DFT results

Compound & System & Theory & Remark & Result \\
\hline
SiO2(101) surface (α-cristobalite) bearing 4.9 OH/nm² as single silanols & reaction O-Hf(MeCp)2(OMe)* + H2O → O-Hf(MeCp)2(OH)* + MeOH (co-reactant's ligand exchange; following O-H* + Hf(MeCp)2Me(OMe) → O-Hf(MeCp)2(OMe)* + CH4; the grafted Hf is bonded to one O of the surface), 1.63 nm² cell & RPBE//r2SCAN+rVV10 & not checked against measurements & adsorption energy before reaction (negative if bound) -0.36 eV; reaction energy ΔE, separated reactants → separated products -0.14 eV; ΔE_rxn from the separated reactants to the separated products, at the most favourable site found -0.41 eV; reaction energy from separated reactants to adsorbed products, before desorption 0.34 eV; ΔE_des of the gaseous product -0.48 eV \\
bare monoclinic HfO2(-111) & ordered monolayer of the amine C8H19N (R-NH2 → RNH2*, R = octyl), 2.29 molecules per nm², 1 per cell & optB88-vdW on rev-vdW-DF2 geometries & this kind of calculation missed its lab check; such changes were mostly too negative & change in work function after coating, taken as the vacuum-level step with band bending neglected -1.51 eV \\
antipolar o-ZrO2 (Pbca) with 3.12% Sr cation substitution compensated by 1.56% vacancies on the O sublattice & clamped to the polar phase's (001) plane at -2% biaxial strain, in its own lowest orientation, one quasi-random Zr31SrO63 cell & r2SCAN+rVV10 & - & volume per cation site 33.94 Å3; mean of the two in-plane normal stresses (positive in tension) 0.0 GPa \\
amorphous Al2O3 capped with amorphous ZrO2 & O atom (bonded to 3 Al at 1.77 to 1.80 Å; 4.7 Å from the defect's centre; 3.4 Å into the amorphous Al2O3 from the interface) at an O vacancy (charge 0; 5.2 Å into the amorphous Al2O3 from the interface) in a stack & HSE06 ΔSCF & atoms' shifts narrowly missed their lab check; one small model of the interface; includes this model's interface dipole & O 1s CLS vs. mean BE inside defect-free a-ZrO2 0.74 eV \\
lone Mo ad-atom on W(211) & - & transition-state theory on PBEsol & the same calculation in r2SCAN+rVV10 missed its lab check on barriers & jump rate per path along the easiest diffusion direction at 25 °C 0.36 s⁻¹; jump rate per path along the easiest diffusion direction at 100 °C 140 s⁻¹; jump rate per path along the easiest diffusion direction at 250 °C 130000 s⁻¹; jump rate per path along the easiest diffusion direction at 400 °C 5.5e+06 s⁻¹ \\
interstitially H-doped Σ3 (111)[1-10] symmetric tilt GB in bcc Mo & one H atom per 0.17 nm² of boundary, pulled along its normal at 0 K with the lateral lattice held, 30-site bicrystal 4.5 Å across at its narrowest with boundaries 14 Å apart, strain counted from the clean bicrystal's length, tension positive & r2SCAN meta-GGA & not fully relaxed & normal stress σ_n (ε = 17.25%) 21.2 GPa; normal stress σ_n (ε = 18%) 21.8 GPa \\
gas-phase Cl-loss channel [HfF2Cl]⁺ → [HfF2]⁺ + Cl & - & ωB97M-V//ωB97X-D3(BJ) & not checked against measurements & dissociation energy D_0 4.84 eV \\
single W atom on a freestanding h-BN sheet, one layer thick, with a divacancy & - & r2SCAN+rVV10 & this method missed its lab check & binding energy at the most stable site, relative to the free atom (positive = bound) 9.11 eV; penetration transition-state energy vs. free atom -8.09 eV; most favorable site energy measured from bulk tungsten -0.75 eV; transition-state energy of through-layer migration, bulk tungsten as reference 0.27 eV; energy of the most strongly bound site measured from the adatom state on the pristine sheet -8.77 eV; energy at the through-sheet saddle point with respect to an adatom on the defect-free sheet -7.75 eV \\